crystal	case	functional	remark	carbon–oxygen bond length [angstrom]	carbon–cobalt bond length [angstrom]	distance from adsorbate C to the bonded surface N atom [angstrom]	z coordinate relative to the highest non-hydrogen atom of the slab without adsorbate [angstrom]
bare β-Si3N4(0001)	C atom (bonded to O and Co, and to N of the surface; one of 2 alike) of intact adsorbed CoCp(CO)2, coverage 0.67 per nm²	r2SCAN+rVV10	the surface is metastable, as it has a lower form	1.37	1.83	1.35	0.7